Simulation summary

We ran r2SCAN+rVV10 on monoclinic TlGeVTe3 (space group #11) and found that its site moments (V) is 2.07 μB.